Computed values

HSE run on YGa2Si2 (space group P-3m1, no. 164) finished: lowest Γ-point phonon frequency excluding acoustic modes (imaginary reported as negative) = 99.10 1/cm
MACE-MPA-0 (machine-learned potential) run on YRhPt (space group Imma) finished: formation energy per atom = -0.94 eV atom⁻¹